Q: What does HSEsol give for the neutral gold vacancy (site 2 of 3) in Au$_4$Ca$_2$Ga$_3$Sn in No. 115 (30-atom supercell)?
A: The near-Fermi-level density of states (DOS, window half-width ≈ 0.4 eV) is 0.350 states/eV per atom.

Task: estimate the r²SCAN+rVV10 result for a neutral nickel-on-germanium antisite in GeInNi in No. 216 (24-atom supercell).
Answer: near-Fermi-level density of states (DOS, window half-width ≈ 0.4 eV) 0.471 states/eV per atom

Q: What does rSCAN give for As$_4$Ga$_3$In in No. 221?
A: The near-Fermi-level density of states (DOS, window half-width ≈ 0.4 eV) is 0.475 states/eV per atom.

Task: estimate the BEEF-vdW result for neutral carbon at an interstitial site in Co$_4$Ge$_4$Hf$_3$ in No. 71 (33-atom supercell).
Answer: near-Fermi-level density of states (DOS, window half-width ≈ 0.4 eV) 0.623 states/eV per atom

Task: estimate the r²SCAN result for a hafnium dopant on a tungsten site (site 2 of 2) in N$_7$Nb$_2$Ti$_3$W$_2$ in No. 156 (doped with 25% hafnium).
Answer: near-Fermi-level density of states (DOS, window half-width ≈ 0.4 eV) 0.428 states/eV per atom

Q: What does r²SCAN give for a molybdenum dopant on an iridium site in L12 Ir$_3$Ti in No. 221 (1 of 24 replaced)?
A: The near-Fermi-level density of states (DOS, window half-width ≈ 0.4 eV) is 0.710 states/eV per atom.

Task: estimate the r²SCAN+SOC result for C$_2$Hf$_2$N$_3$Ti$_3$ in No. 166.
Answer: near-Fermi-level density of states (DOS, window half-width ≈ 0.4 eV) 0.313 states/eV per atom

Q: What does GGA-PBEsol give for a neutral native oxygen interstitial in O$_8$Ti$_3$V in No. 71 (36-atom supercell)?
A: The near-Fermi-level density of states (DOS, window half-width ≈ 0.4 eV) is 0.236 states/eV per atom, the spin polarisation in the vicinity of the Fermi level is 22.94 %, the total spin moment m$_s$ of the cell is 0.995 μ_B and the max. atomic spin moment m$_s$ is 0.599 μ_B.

Q: What does r²SCAN give for a neutral Xe interstitial in SrAg2Al3 in P6/mmm (36-atom cell)?
A: The near-Fermi-level density of states (DOS, window half-width ≈ 0.4 eV) is 0.281 states/eV per atom.

Task: estimate the r²SCAN result for Ni substituting for Fe in Ti2FeIr in Fm-3m (1 in 8) (remark: doubtful).
Answer: near-Fermi-level density of states (DOS, window half-width ≈ 0.4 eV) 0.550 states/eV per atom and max. atomic spin moment m$_s$ 1.922 μ_B

Q: What does HSEsol give for Li substituting for Cu in gamma-TiCu in P4/nmm (12.5% Li)?
A: The near-Fermi-level density of states (DOS, window half-width ≈ 0.4 eV) is 0.433 states/eV per atom.

Task: estimate the GGA-PBEsol result for a neutral Ba vacancy in BaPdSb2 in P21/m (32-atom cell).
Answer: near-Fermi-level density of states (DOS, window half-width ≈ 0.4 eV) 0.405 states/eV per atom

Q: What does r²SCAN give for a cobalt dopant on a molybdenum site in rhombohedral molybdenum diboride (1 of 8 replaced)?
A: The near-Fermi-level density of states (DOS, window half-width ≈ 0.4 eV) is 0.304 states/eV per atom, the spin polarisation in the vicinity of the Fermi level is -3.65 %, the total spin moment m$_s$ of the cell is 2.509 μ_B and the max. atomic spin moment m$_s$ is 1.709 μ_B.

Q: What does vdW-DF3-opt2 give for a sodium dopant on a zirconium site in WC-type zirconium monotelluride (doped with 6.25% sodium)?
A: The near-Fermi-level density of states (DOS, window half-width ≈ 0.4 eV) is 0.494 states/eV per atom.

Q: What does GGA-PBEsol give for a molybdenum dopant on a manganese site in Co$_2$MnTa in No. 225 (1 of 8 replaced)?
A: The near-Fermi-level density of states (DOS, window half-width ≈ 0.4 eV) is 0.820 states/eV per atom, the spin polarisation in the vicinity of the Fermi level is 11.18 %, the total spin moment m$_s$ of the cell is 44.36 μ_B and the max. atomic spin moment m$_s$ is 3.353 μ_B.

Q: What does GAM give for a neutral magnesium-on-aluminum antisite in Ag$_6$AlMg in No. 123 (32-atom supercell)?
A: The near-Fermi-level density of states (DOS, window half-width ≈ 0.4 eV) is 0.282 states/eV per atom.

Task: estimate the AM05 result for Cu substituting for Pt in HfPtNi4 in F-43m (1 in 4).
Answer: near-Fermi-level density of states (DOS, window half-width ≈ 0.4 eV) 1.078 states/eV per atom

Q: What does r²SCAN give for a gallium dopant on a cobalt site in CoF$_6$MgTl$_2$ in No. 225 (1 of 4 replaced)?
A: The near-Fermi-level density of states (DOS, window half-width ≈ 0.4 eV) is 0.253 states/eV per atom, the spin polarisation in the vicinity of the Fermi level is -100 %, the total spin moment m$_s$ of the cell is 8 μ_B and the max. atomic spin moment m$_s$ is 2.463 μ_B.

Q: What does BLYP give for a neutral Ru vacancy in Y3Ru2Al9 in Immm (28-atom cell)?
A: The near-Fermi-level density of states (DOS, window half-width ≈ 0.4 eV) is 0.431 states/eV per atom.

Task: estimate the MS-B86bl result for Si2CSn in P2/m.
Answer: near-Fermi-level density of states (DOS, window half-width ≈ 0.4 eV) 0.068 states/eV per atom

Q: What does HSE give for a hydrogen dopant on an oxygen site (next to 2 As and 1 Ru) in AsO$_4$Ru in No. 109 (1 of 16 replaced)?
A: The near-Fermi-level density of states (DOS, window half-width ≈ 0.4 eV) is 0.172 states/eV per atom.

Q: What does optPBE-vdW give for Fe$_7$Ni in No. 166?
A: The near-Fermi-level density of states (DOS, window half-width ≈ 0.4 eV) is 1.018 states/eV per atom, the spin polarisation in the vicinity of the Fermi level is -22.18 % and the max. atomic spin moment m$_s$ is 2.601 μ_B.

Q: What does r²SCAN give for Ta substituting for W (site 1 of 2) in W3O8 in P2/c (16.7% Ta) (remark: doubtful: the average over energy may be far from the value at the Fermi level itself, and can even change the other way)?
A: The near-Fermi-level density of states (DOS, window half-width ≈ 0.4 eV) is 0.341 states/eV per atom.

Q: What does GGA-PBEsol give for C$_2$TaV in No. 12?
A: The near-Fermi-level density of states (DOS, window half-width ≈ 0.4 eV) is 0.441 states/eV per atom, the modulus of rigidity (Hill average) is 216.1 GPa, the Young's modulus E in the Hill approximation is 530.2 GPa, the VRH Poisson's ratio is 0.227, the speed of sound (longitudinal, polycrystalline) is 7.559 km s⁻¹ and the aggregate shear-wave velocity V$_S$ is 4.493 km s⁻¹.

Q: What does r²SCAN-L give for CCr$_2$Zn in No. 194?
A: The near-Fermi-level density of states (DOS, window half-width ≈ 0.4 eV) is 0.790 states/eV per atom and the spin polarisation in the vicinity of the Fermi level is 9.91 %.

Task: estimate the HISS result for the neutral manganese vacancy in MnPd$_3$Pt$_4$ in No. 139 (32-atom supercell).
Answer: near-Fermi-level density of states (DOS, window half-width ≈ 0.4 eV) 0.470 states/eV per atom, spin polarisation in the vicinity of the Fermi level -41.43 %, total spin moment m$_s$ of the cell 25.34 μ_B and max. atomic spin moment m$_s$ 4.446 μ_B

Task: estimate the r²SCAN+rVV10 result for a neutral Li interstitial in Ge5Si2C in Cm (32-atom cell).
Answer: near-Fermi-level density of states (DOS, window half-width ≈ 0.4 eV) 0.101 states/eV per atom

Q: What does GGA-PBEsol give for the neutral nitrogen vacancy in CN$_4$Sc$_5$ in No. 87 (30-atom supercell) (remark: doubtful: the average over energy may be far from the value at the Fermi level itself, and can even change the other way)?
A: The near-Fermi-level density of states (DOS, window half-width ≈ 0.4 eV) is 0.184 states/eV per atom.

Task: estimate the HSE result for a scandium dopant on a calcium site (site 3 of 3) in Ca$_3$Cu$_4$Sr in No. 156 (1 of 12 replaced).
Answer: near-Fermi-level density of states (DOS, window half-width ≈ 0.4 eV) 0.534 states/eV per atom

Task: estimate the WC result for Al$_3$Cr in No. 139.
Answer: near-Fermi-level density of states (DOS, window half-width ≈ 0.4 eV) 0.465 states/eV per atom and max. atomic spin moment m$_s$ 2.012 μ_B

Task: estimate the HSE result for AlMo$_2$Ti$_3$ in No. 123.
Answer: near-Fermi-level density of states (DOS, window half-width ≈ 0.4 eV) 0.760 states/eV per atom

Task: estimate the r²SCAN result for the neutral niobium vacancy (site 1 of 2) in HfNb$_2$O$_8$Ti in No. 6 (24-atom supercell).
Answer: near-Fermi-level density of states (DOS, window half-width ≈ 0.4 eV) 0.636 states/eV per atom